With rev-vdW-DF2 on r2SCAN+rVV10 geometries, we obtain for the reaction Al-O + CH3OH → Al-OCH3 + H-O of one molecule with one Al-O bond in LaAlO3 with an amorphous structure (at one 1.75 Å bond picked as typical, with the attacked Al bonded to 4 O, and the leaving O to 2 Al and 2 La at angles of 85°, 121° and 126° to the bond) (remark: the same calculation in r2SCAN+rVV10 missed its lab check on reaction energies; a learned potential made the glass; other bonds change too; the search is unsure in glasses with a metal; the attacked bond doesn't fully break) a reaction energy relative to the gas-phase molecule and the pristine glass (negative = exothermic) of 2.24 eV.